PBEsol run on Sr3Zn2Sn2 [Immm] finished: lattice parameter a = 4.563 Å, b lattice parameter = 4.814 Å, unit-cell parameter c = 19.13 Å, crystal density = 4.986 g/cm3, average nearest-neighbour interatomic distance = 2.911 Å
HSE06 run on Ti4CrN4 [I4/m], (001) in-plane biaxial strain of +3.6% finished: calculated band-gap energy = 0.00 eV
CHGNet 0.3.0 (machine-learned potential) run on CoMnF6 [R-3] finished: minimum optical phonon frequency ω_min at the Γ point (imaginary modes negative) = 105.6 cm-1
r2SCAN+D3(BJ) run on Ba5Mg [C2/m] finished: cell volume per atom = 56.1 Å^3/atom